First-principles data

pair of neutral Co and Hg atoms in vacuum, lowest state found, impact parameter b = 0, vs. E_cm / scalar-relativistic CCSD(T) (remark: not checked against measurements; less sure, as one determinant describes the pair poorly) / closest-approach distance at 30 eV 1.425 Å / closest-approach distance at 100 eV 1.132 Å / closest-approach distance at 300 eV 0.884 Å
an isolated pair of neutral Zn and Y atoms, lowest electronic state found, head-on collision, by centre-of-mass energy / scalar-relativistic ωB97M-V (remark: not checked against measurements) / closest-approach distance at 1000 eV 0.607 Å / closest-approach distance at 3000 eV 0.4246 Å
an isolated pair of neutral He and Ar atoms, lowest electronic state found, head-on collision, by centre-of-mass energy / scalar-relativistic Hartree-Fock (remark: the same calculation in r2SCAN missed its lab check on noble gases' repulsion below 80 eV) / closest-approach distance at 1 eV 1.907 Å / closest-approach distance at 3 eV 1.601 Å / closest-approach distance at 10 eV 1.244 Å / closest-approach distance at 30 eV 0.866 Å / closest-approach distance at 100 eV 0.550 Å / closest-approach distance at 300 eV 0.360 Å
pair of neutral P and Ar atoms in vacuum, lowest state found, impact parameter b = 0, vs. E_cm / scalar-relativistic LDA (remark: not checked against measurements) / closest-approach distance at 1000 eV 0.4325 Å / closest-approach distance at 3000 eV 0.2691 Å
an isolated pair of neutral H and As atoms, lowest electronic state found, head-on collision, by centre-of-mass energy / scalar-relativistic r²SCAN (remark: not checked against measurements) / closest-approach distance at 1 eV 1.068 Å / closest-approach distance at 3 eV 1.002 Å / closest-approach distance at 10 eV 0.862 Å / closest-approach distance at 30 eV 0.679 Å / closest-approach distance at 100 eV 0.4541 Å / closest-approach distance at 300 eV 0.2918 Å
an isolated pair of neutral V and Lu atoms, lowest electronic state found, head-on collision, by centre-of-mass energy / scalar-relativistic CCSD(T) (remark: not checked against measurements) / closest-approach distance at 10 eV 1.509 Å / closest-approach distance at 30 eV 1.295 Å / closest-approach distance at 100 eV 1.042 Å / closest-approach distance at 300 eV 0.830 Å / closest-approach distance at 1000 eV 0.615 Å / closest-approach distance at 3000 eV 0.4429 Å
pair of neutral K and Lu atoms in vacuum, lowest state found, impact parameter b = 0, vs. E_cm / scalar-relativistic CCSD(T) (remark: not checked against measurements) / closest-approach distance at 1000 eV 0.595 Å
pair of neutral Ta and Pt atoms in vacuum, lowest state found, impact parameter b = 0, vs. E_cm / scalar-relativistic Hartree-Fock (remark: not checked against measurements) / closest-approach distance at 300 eV 0.994 Å / closest-approach distance at 1000 eV 0.766 Å / closest-approach distance at 3000 eV 0.582 Å
pair of neutral Li and Ir atoms in vacuum, lowest state found, impact parameter b = 0, vs. E_cm / scalar-relativistic CCSD(T) (remark: not checked against measurements; lacks spin-orbit coupling, which matters here) / closest-approach distance at 1 eV 1.556 Å / closest-approach distance at 3 eV 1.424 Å / closest-approach distance at 10 eV 1.196 Å / closest-approach distance at 30 eV 0.970 Å / closest-approach distance at 100 eV 0.735 Å
pair of neutral Si and Nb atoms in vacuum, lowest state found, impact parameter b = 0, vs. E_cm / scalar-relativistic ωB97M-V (remark: not checked against measurements) / closest-approach distance at 1000 eV 0.519 Å / closest-approach distance at 3000 eV 0.3458 Å
pair of neutral Zr and Pb atoms in vacuum, lowest state found, impact parameter b = 0, vs. E_cm / scalar-relativistic Hartree-Fock (remark: not checked against measurements) / closest-approach distance at 300 eV 0.995 Å / closest-approach distance at 1000 eV 0.742 Å / closest-approach distance at 3000 eV 0.538 Å
pair of neutral B and Ag atoms in vacuum, lowest state found, impact parameter b = 0, vs. E_cm / scalar-relativistic CCSD(T) (remark: not checked against measurements) / closest-approach distance at 1000 eV 0.388 Å / closest-approach distance at 3000 eV 0.2471 Å
pair of neutral K and Kr atoms in vacuum, lowest state found, impact parameter b = 0, vs. E_cm / scalar-relativistic LDA (remark: not checked against measurements) / closest-approach distance at 1000 eV 0.541 Å / closest-approach distance at 3000 eV 0.3687 Å
pair of neutral K and Mn atoms in vacuum, lowest state found, impact parameter b = 0, vs. E_cm / scalar-relativistic MP2 (remark: not checked against measurements; less sure, as one determinant describes the pair poorly) / closest-approach distance at 3 eV 2.145 Å
pair of neutral P and Os atoms in vacuum, lowest state found, impact parameter b = 0, vs. E_cm / scalar-relativistic r²SCAN (remark: not checked against measurements) / closest-approach distance at 1000 eV 0.577 Å / closest-approach distance at 3000 eV 0.4062 Å
pair of neutral B and Mn atoms in vacuum, lowest state found, impact parameter b = 0, vs. E_cm / scalar-relativistic Hartree-Fock (remark: not checked against measurements) / closest-approach distance at 3 eV 1.531 Å / closest-approach distance at 10 eV 1.218 Å / closest-approach distance at 30 eV 0.929 Å / closest-approach distance at 100 eV 0.694 Å / closest-approach distance at 300 eV 0.501 Å / closest-approach distance at 1000 eV 0.3122 Å
pair of neutral Lu and Ir atoms in vacuum, lowest state found, impact parameter b = 0, vs. E_cm / scalar-relativistic r²SCAN (remark: not checked against measurements; lacks spin-orbit coupling, which matters here) / closest-approach distance at 1 eV 1.713 Å / closest-approach distance at 3 eV 1.669 Å / closest-approach distance at 10 eV 1.564 Å / closest-approach distance at 30 eV 1.407 Å / closest-approach distance at 100 eV 1.189 Å
pair of neutral Ga and W atoms in vacuum, lowest state found, impact parameter b = 0, vs. E_cm / scalar-relativistic PBE0 (remark: not checked against measurements) / closest-approach distance at 300 eV 0.882 Å / closest-approach distance at 1000 eV 0.660 Å / closest-approach distance at 3000 eV 0.485 Å
pair of neutral Rb and Cd atoms in vacuum, lowest state found, impact parameter b = 0, vs. E_cm / scalar-relativistic Hartree-Fock (remark: not checked against measurements) / closest-approach distance at 1 eV 2.895 Å / closest-approach distance at 3 eV 2.399 Å / closest-approach distance at 10 eV 1.891 Å / closest-approach distance at 30 eV 1.522 Å / closest-approach distance at 100 eV 1.183 Å / closest-approach distance at 300 eV 0.925 Å
pair of neutral Na and Rb atoms in vacuum, lowest state found, impact parameter b = 0, vs. E_cm / scalar-relativistic MP2 (remark: not checked against measurements) / closest-approach distance at 1 eV 2.304 Å / closest-approach distance at 3 eV 1.961 Å / closest-approach distance at 10 eV 1.602 Å / closest-approach distance at 30 eV 1.287 Å / closest-approach distance at 100 eV 0.942 Å / closest-approach distance at 300 eV 0.698 Å
pair of neutral Mn and Ru atoms in vacuum, lowest state found, impact parameter b = 0, vs. E_cm / scalar-relativistic PBE0 (remark: not checked against measurements) / closest-approach distance at 1 eV 1.752 Å / closest-approach distance at 3 eV 1.599 Å / closest-approach distance at 10 eV 1.406 Å / closest-approach distance at 30 eV 1.223 Å / closest-approach distance at 100 eV 1.002 Å / closest-approach distance at 300 eV 0.798 Å
pair of neutral Pd and Xe atoms in vacuum, lowest state found, impact parameter b = 0, vs. E_cm / scalar-relativistic LDA (remark: not checked against measurements) / closest-approach distance at 1000 eV 0.722 Å / closest-approach distance at 3000 eV 0.522 Å
pair of neutral Cu and Zr atoms in vacuum, lowest state found, impact parameter b = 0, vs. E_cm / scalar-relativistic Hartree-Fock (remark: not checked against measurements) / closest-approach distance at 3000 eV 0.4232 Å
an isolated pair of neutral Ca and Br atoms, lowest electronic state found, head-on collision, by centre-of-mass energy / scalar-relativistic r²SCAN (remark: not checked against measurements) / closest-approach distance at 1000 eV 0.540 Å / closest-approach distance at 3000 eV 0.3712 Å
pair of neutral C and Sn atoms in vacuum, lowest state found, impact parameter b = 0, vs. E_cm / scalar-relativistic PBE0 (remark: not checked against measurements) / closest-approach distance at 1000 eV 0.4252 Å / closest-approach distance at 3000 eV 0.2711 Å
pair of neutral C and O atoms in vacuum, lowest state found, impact parameter b = 0, vs. E_cm / scalar-relativistic LDA (remark: not checked against measurements) / closest-approach distance at 1000 eV 0.2159 Å / closest-approach distance at 3000 eV 0.1173 Å
pair of neutral C and Ga atoms in vacuum, lowest state found, impact parameter b = 0, vs. E_cm / scalar-relativistic ωB97M-V (remark: not checked against measurements) / closest-approach distance at 1000 eV 0.3598 Å / closest-approach distance at 3000 eV 0.2199 Å
an isolated pair of neutral He and Ti atoms, lowest electronic state found, head-on collision, by centre-of-mass energy / scalar-relativistic MP2 (remark: not checked against measurements) / closest-approach distance at 1000 eV 0.2101 Å / closest-approach distance at 3000 eV 0.1082 Å
pair of neutral Si and Te atoms in vacuum, lowest state found, impact parameter b = 0, vs. E_cm / scalar-relativistic PBE0 (remark: not checked against measurements) / closest-approach distance at 1000 eV 0.557 Å / closest-approach distance at 3000 eV 0.375 Å
an isolated pair of neutral Ne and Ti atoms, lowest electronic state found, head-on collision, by centre-of-mass energy / scalar-relativistic ωB97M-V (remark: not checked against measurements) / closest-approach distance at 1 eV 1.925 Å / closest-approach distance at 3 eV 1.634 Å / closest-approach distance at 10 eV 1.360 Å / closest-approach distance at 30 eV 1.106 Å / closest-approach distance at 100 eV 0.810 Å / closest-approach distance at 300 eV 0.589 Å
pair of neutral Mg and Ag atoms in vacuum, lowest state found, impact parameter b = 0, vs. E_cm / scalar-relativistic ωB97M-V (remark: not checked against measurements) / closest-approach distance at 1 eV 1.980 Å / closest-approach distance at 3 eV 1.793 Å / closest-approach distance at 10 eV 1.524 Å / closest-approach distance at 30 eV 1.266 Å / closest-approach distance at 100 eV 0.998 Å / closest-approach distance at 300 eV 0.748 Å
pair of neutral Mn and Y atoms in vacuum, lowest state found, impact parameter b = 0, vs. E_cm / scalar-relativistic MP2 (remark: not checked against measurements; less sure, as one determinant describes the pair poorly) / closest-approach distance at 300 eV 0.799 Å